Task: estimate the OFR2 result for V_{Ta}^{0} in Mo2WTa (space group P4/mmm) (32 atoms per supercell).
Answer: density of states within about 0.4 eV of the Fermi level 0.640 states/eV per atom

Q: What does r²SCAN+D3(BJ)+SOC give for the (110) surface plane of AlPtY2 (space group P4/mmm) (12.5 Å thin film)?
A: The work function is 3.6 eV.

Q: What does HISS give for the (100) surface plane of LaMgNO (space group Pca2_1) (11.4 Å thin film)?
A: The calculated smallest direct gap is 2.950 eV.

Task: estimate the rev-vdW-DF2 result for Nb_{As} in Ge2As2Te5 (space group P-3m1) (1 in every 8 substituted).
Answer: net spin moment of the cell 1.995 μB and largest spin moment on one atom 1.135 μB